DFT results

formula	symmetry	functional	result
SbF3	Ama2	r2SCAN+rVV10	mean Bader basin volume (Sb) 17.9 Å³; mean Bader basin volume (F) 14.7 Å³
Ca2Mg2Zn15	R-3m	DFT (r2SCAN)	mean Bader basin volume (Ca) 14.2 Å³; mean Bader basin volume (Mg) 6.6 Å³; mean Bader basin volume (Zn) 18.0 Å³
KAg2(SeO3)2	P-1	DFT (r2SCAN)	mean Bader basin volume (K) 18.7 Å³; mean Bader basin volume (Ag) 18.3 Å³; mean Bader basin volume (Se) 16.0 Å³; mean Bader basin volume (O) 14.7 Å³
C14H14Br2N6O	P-1	r2SCAN+rVV10	mean Bader basin volume (C) 9.1 Å³; mean Bader basin volume (H) 5.5 Å³; mean Bader basin volume (O) 20.4 Å³; mean Bader basin volume (N) 14.6 Å³; mean Bader basin volume (Br) 36.8 Å³
Mg3Ni4Sn2	P-3m1	DFT (r2SCAN)	mean Bader basin volume (Mg) 5.6 Å³; mean Bader basin volume (Ni) 18.1 Å³; mean Bader basin volume (Sn) 22.2 Å³
Ba2Mg4GaSi3	P-4m2	DFT (r2SCAN)	mean Bader basin volume (Ba) 28.1 Å³; mean Bader basin volume (Mg) 7.6 Å³; mean Bader basin volume (Ga) 32.5 Å³; mean Bader basin volume (Si) 42.2 Å³
W3B	Cmcm	DFT (r2SCAN)	mean Bader basin volume (W) 14.6 Å³; mean Bader basin volume (B) 9.3 Å³
Rb2NaPaSe4	P2/m	r2SCAN+rVV10	mean Bader basin volume (Rb) 28.9 Å³; mean Bader basin volume (Na) 9.7 Å³; mean Bader basin volume (Pa) 20.5 Å³; mean Bader basin volume (Se) 39.9 Å³